DFT results

With r2SCAN, we obtain for moganite (SiO2) (ε = +3% along [100], all other strain components zero) a strain energy per atom of 2.235 meV atom⁻¹ and a uniaxial stress (+ tensile, − compressive) of 2.328 GPa.